compound; symmetry; case; method; remark; CBM effective mass [m_e]
InAl2P2As; Imm2; -; r²SCAN; -; 0.34
C26H12Se8; P-1; -; r2SCAN+D3(BJ); -; 4.44
NaTaO3; Pnma; at 3 GPa; HSE06; -; 1.34
Ag2InF5; Cmcm; -; r²SCAN; -; 0.51
CaZn2S3; C2/m; -; HLE16; doubtful; 0.59
Cs5CoSeO2; P4/mmm; -; PBEsol; -; 0.57
Sn2SeTe; -; sheet, +1% biaxial strain in its plane; HSE06; -; 0.17
KInSe2; I-42d; -; PBEsol; -; 0.24